Calculated properties

When the (001) surface of sodium iron trifluoride (NaFeF3) in Pnma (8.1 Å slab) is calculated with hybrid DFT (HSE06), the net moment is 0.8 μB/atom.